Calculated properties

r²SCAN-D4/SMD//B3LYP-D4 gives Ge–Si bond cleavage in GeH(SiH<sub>3</sub>)<sub>2</sub>-SiH<sub>3</sub> (a cluster model of SiGe) by HF in aqueous solution (3 extra explicit H2O, [etchant] = 1 M, direct route, no adduct) (remark: this method missed its lab check) a Gibbs energy of the reactant complex relative to the separated reactants (25 °C) of 32.5 kJ/mol, a Gibbs energy of the transition state relative to the separated reactants (Ge-F forms, Ge-Si breaks and 4 H transfers, 25 °C) of 179.4 kJ/mol and a Gibbs energy of the product complex relative to the separated reactants (25 °C) of 39.9 kJ/mol.
scalar-relativistic ωB97M-V gives the isolated neutral Mg–Te diatomic system (lowest electronic state found, relative to the separated-atom limit) (remark: not checked against measurements) an interaction energy (1.2 Å apart) of 46.93 eV, an interaction energy (1.3 Å apart) of 32.19 eV, an interaction energy (1.4 Å apart) of 22.24 eV, an interaction energy (1.5 Å apart) of 15.24 eV, an interaction energy (1.6 Å apart) of 10.17 eV and an interaction energy (1.8 Å apart) of 3.795 eV.